First-principles data

| compound | system | functional | remark | outgoing kinetic energy of the scattered xenon projectile [eV] | scattered Xe energy normalized to its incident energy [%] | final polar angle of the scattered Xe atom relative to the surface normal [degrees] | angle through which the reflected Xe projectile is deflected from its original direction [degrees] |
|---|---|---|---|---|---|---|---|
| adsorbate-free Pt(111) | one impact of a neutral 6.8 eV Xe atom, incidence angle 45° from the surface normal, impact parameters 1.72 and 1.99 Å to two top-layer Pt atoms, slab at 0 K | r2SCAN molecular dynamics | not checked against measurements; one trajectory, not a mean | 4.58 | 67.4 | 60 | 75 |